First-principles data

- ScBiCl₆ (space group R3̄, No. 148): r2SCAN electron effective mass 0.76 electron masses
- SnPb₃Te₄ (space group C2/m, No. 12), (001)-plane biaxial strain: -0.5%: MS2 (remark: doubtful) electron effective mass 0.13 electron masses